- Hg5O4Br2 (Ibam): r2SCAN b-axis hole effective mass 0.80 mₑ, effective mass of holes in the a direction 2.8 mₑ, effective hole mass along the crystallographic c axis 6.5 mₑ
- Ba2MgAsP (Cmc21): r²SCAN+rVV10 effective mass of holes in the a direction 0.47 mₑ, b-axis hole effective mass 1.2 mₑ, effective hole mass along the crystallographic c axis 1.5 mₑ